ordered Al0.5In0.5Sb in P-4m2; MS2; ΔH_mix relative to InSb (F-43m) and AlSb (F-43m): 8.989 meV/atom
Al3InSb4 in P-43m; PBEsol; ΔH_mix relative to InSb (F-43m) and AlSb (F-43m): 5.542 meV/atom